According to DFT-r2SCAN, Y3Se2S2 (C2/m) has a mean first-shell distance at the Y site of 2.994 angstrom. At the DFT-r2SCAN level, Y3Ru2Zn4 (C2/m, monoclinic) shows a mean first-shell distance at the Y site of 3.075 angstrom.